Simulation summary

orthorhombic CsMgFeSe2S in Cmcm; r2SCAN+rVV10; density 4.23 g/cm³; energy above competing phases 78 meV/atom; cohesive energy 3.80 eV/atom
tetragonal MnPd3Ge in P4/nmm; PBE; density 9.26 g/cm³; energy above competing phases 73 meV/atom; cohesive energy 4.12 eV/atom; states at Fermi level 0.38 per eV per atom
orthorhombic NaB3C in Pnma; r2SCAN; density 2.60 g/cm³; cohesive energy 5.52 eV/atom
paramontroseite VO2; r2SCAN; density 4.36 g/cm³; energy above competing phases 59 meV/atom; cohesive energy 6.02 eV/atom; states at Fermi level 0.41 per eV per atom [measured: density 4 g/cm³ (paramontroseite, orthorhombic); VO2 (P21/c): cohesive energy 5.96 eV per atom (heats of formation)]
orthorhombic Tl2NbVO6 in Imm2; r2SCAN; density 7.47 g/cm³; energy above competing phases 91 meV/atom; cohesive energy 5.37 eV/atom
Sr2Co2O5 in Pm; r2SCAN+U; density 5.07 g/cm³; energy above competing phases 71 meV/atom
triclinic Hg2FeWO6 in P-1; r2SCAN+U; density 8.69 g/cm³; energy above competing phases 114 meV/atom
cubic HfCoH7 in F-43m; r2SCAN; density 6.74 g/cm³; energy above competing phases 180 meV/atom; cohesive energy 3.09 eV/atom
orthorhombic LiB6C in Amm2; PBE; density 2.33 g/cm³; cohesive energy 6.12 eV/atom
tetragonal Sr3Pb2Mn5O15 in P4/mmm; r2SCAN+U; density 7.14 g/cm³; energy above competing phases 85 meV/atom
Ca5PtCd2 in Fmmm; r2SCAN; density 4.30 g/cm³; energy above competing phases 26 meV/atom; cohesive energy 2.77 eV/atom; states at Fermi level 0.69 per eV per atom
hexagonal BaAuSn in P-62m; PBE; density 8.28 g/cm³; energy above competing phases 37 meV/atom; cohesive energy 3.37 eV/atom; states at Fermi level 0.47 per eV per atom
RePtB2 in R-3m; PBE; density 15.05 g/cm³; cohesive energy 6.62 eV/atom; states at Fermi level 0.41 per eV per atom
monoclinic Ag2SrTa2O7 in C2/m; r2SCAN; density 7.58 g/cm³; energy above competing phases 28 meV/atom; cohesive energy 6.09 eV/atom
orthorhombic NbNi2Rh in Pmmn; r2SCAN; density 10.09 g/cm³; energy above competing phases 4 meV/atom; cohesive energy 5.67 eV/atom; states at Fermi level 0.36 per eV per atom
tetragonal Th2SbTe in P4/mmm; r2SCAN; density 10.27 g/cm³; cohesive energy 5.29 eV/atom; states at Fermi level 0.64 per eV per atom
tetragonal AuClF in I-42d; rev-vdW-DF2; density 6.64 g/cm³
orthorhombic RbAu in Cmcm; PBE; density 6.19 g/cm³; cohesive energy 2.21 eV/atom [measured: RbAu (CsCl type, Pm-3m): density 6.78 g/cm³]
tetragonal Cs3BaF5 in I4/mcm; r2SCAN; density 4.57 g/cm³; energy above competing phases 152 meV/atom; cohesive energy 4.09 eV/atom
Sr2ZnSi in R3m; r2SCAN; density 3.42 g/cm³; cohesive energy 2.83 eV/atom; states at Fermi level 0.30 per eV per atom
tetragonal LiCoAs in P4/nmm; r2SCAN; density 5.57 g/cm³; states at Fermi level 0.62 per eV per atom
Zr3Co in Cmcm; PBE; density 6.96 g/cm³; energy above competing phases -19 meV/atom; cohesive energy 6.12 eV/atom; states at Fermi level 1.28 per eV per atom [measured: density 7.07 g/cm³ (PuBr3 (BRe3) type)]
triclinic Si5N2Te2Cl10 in P1; PBE+D3; density 2.33 g/cm³
Li9Cu2O2F7 in I4/mmm; r2SCAN+rVV10; density 3.37 g/cm³; cohesive energy 4.20 eV/atom
tetragonal Li2YScO4 in P4_122; r2SCAN; density 3.87 g/cm³; energy above competing phases 33 meV/atom; cohesive energy 6.01 eV/atom
antiperovskite Ca3PbO in Pm-3m; PBE; density 4.93 g/cm³; cohesive energy 3.91 eV/atom; states at Fermi level 0.01 per eV per atom
hexagonal Hf3Co2RhSn3 in P-62m; r2SCAN; density 11.49 g/cm³; energy above competing phases 30 meV/atom; cohesive energy 5.35 eV/atom; states at Fermi level 0.21 per eV per atom
monoclinic CuGa2Se3Cl in Cm; r2SCAN+rVV10; density 4.79 g/cm³; energy above competing phases 31 meV/atom; cohesive energy 3.54 eV/atom
cubic MnZrF6; r2SCAN; density 3.10 g/cm³; cohesive energy 5.38 eV/atom [measured: density 3.177 g/cm³ (cubic, ordered ReO3 type, X-ray density)]
AuCd-type MoPt; PBE; density 15.72 g/cm³; energy above competing phases -50 meV/atom; cohesive energy 6.25 eV/atom; states at Fermi level 0.85 per eV per atom [measured: MoPt (phase not stated): density 15.7 g/cm³ (approximate)]
orthorhombic LiYO2 in Pnma; PBEsol; density 4.35 g/cm³ [measured: LiYO2 (phase not stated): density 4.12 g/cm³]
hexagonal GdNi2Ir3 in P6/mmm; r2SCAN; density 15.01 g/cm³; energy above competing phases -17 meV/atom; cohesive energy 6.21 eV/atom; states at Fermi level 0.77 per eV per atom